| crystal | space group | functional | remark | formation energy from the elements [eV/atom] |
|---|---|---|---|---|
| zirconium molybdenum nitride ZrMoN | P4/nmm, tetragonal | optB88-vdW | doubtful: it includes the strain energy of another functional's geometry | -1.4 |